DFT results

clean Cu(111) surface, reaction HfCp(NMe2)3 → Hf(C5H5)(NMe2)2* + NMe2* (HfCp(NMe2)3 = (cyclopentadienyl)tris(dimethylamido)hafnium) at a full inhibitor layer of pyrrole (bound by pyrrole → C4H4N* + ½ H2; 4.0 per nm²), less one molecule per cell,, at a gas pressure of 10 Pa, in a 1.48 nm² simulation cell / transition-state theory on r2SCAN+rVV10 (remark: not checked against measurements; a surface atom is drawn up, over an unknown barrier; from a constrained structure, not a true saddle; the inhibitors move aside, over an unknown barrier; with estimated vibrations) / base-10 logarithm of the Arrhenius A factor for reaction from the adsorbed precursor state in s⁻¹ at 250 °C: 9.8 / log10(k/s⁻¹) from the adsorbed state at 250 °C: -7.3
first transition state in the aqueous cleavage of the Si-O bond of Si(CH3)3-OSiH3 (a cluster model of a low-k organosilicate) by water (helped by ethylenediamine), 3 further explicit waters, etchant at 1 mol/L, associative path; at this point: Si-O forms and H transfer / B3LYP-D4/C-PCM / Si–O_LG distance (LG: leaving group): 1.771 Å / abs(ν_imag): 144 cm-1 / forming Si–O bond distance: 2.403 Å / angle between the forming bond and the leaving-group bond: 173 deg